Simulation summary

At the HSE06 level, the Te_{Se} defect in Co3Sn2Se2 [R-3m] (1 out of 8) (remark: doubtful: the run may have ended in a false, metastable or unconverged electronic or spin state) shows a density of states N(E) averaged over approximately E_F ± 0.4 eV of 0.125 states/eV per atom, a near-E_F spin polarization of 53.69 %, a M_tot per cell of 16 μ_B and a maximum spin magnetic moment on a single atom of 1.678 μ_B.